First-principles data

K (Im-3m), +2% biaxial strain in the (001) plane by r²SCAN -> density of states within about 0.2 eV of the Fermi energy 0.713 states/eV per atom, average Fermi velocity 8.867 10⁵ m/s, intraband plasma frequency ω$_p$ (isotropic average) 4.228 eV, intraband plasma frequency ω$_p$ (E ∥ ab) 4.227 eV, intraband plasma energy for polarisation parallel to the c axis 4.231 eV, orientation-averaged ρλ product 23.04 10⁻¹⁶ Ω m² [measured: unstrained K (Im-3m): plasma energy 3.9 eV, plasma energy 3.94 eV (from optical plasma edge, core polarisation neglected); unstrained K (bcc, Im-3m): plasma energy 3.72 eV (optical)]
Cu$_2$Ag (No. 227) by LDA (remark: doubtful: the average over energy may be far from the value at the Fermi level itself, and can even change the other way) -> density of states within about 0.2 eV of the Fermi energy 0.308 states/eV per atom
Ba$_2$CuAu (No. 194), +1.5% strain along the [1-100] axis, no transverse cell relaxation by GGA-PBEsol -> density of states within about 0.2 eV of the Fermi energy 0.667 states/eV per atom, total energy per atom referenced to zero strain 1.249 meV atom⁻¹, longitudinal stress in uniaxial tension (+) or compression (−) 0.718 GPa
NbPd2Al (P4/mmm) by v2-sregTM -> density of states within about 0.2 eV of the Fermi energy 0.597 states/eV per atom, average Fermi velocity 4.665 10⁵ m/s
Ag$_2$Al (No. 15) by LDA -> density of states within about 0.2 eV of the Fermi energy 0.303 states/eV per atom
ZrAu$_4$ (No. 87), keeping the TiAu$_4$ lattice by r²SCAN+rVV10 -> density of states within about 0.2 eV of the Fermi energy 0.350 states/eV per atom
ordered PbSi$_{0.5}$Ge$_{1.5}$ (No. 8), pressurized to 4 GPa by r²SCAN -> density of states within about 0.2 eV of the Fermi energy 0.058 states/eV per atom
W$_2$V$_3$ (No. 69), keeping the Ta$_2$V$_3$ lattice by HSE -> density of states within about 0.2 eV of the Fermi energy 0.774 states/eV per atom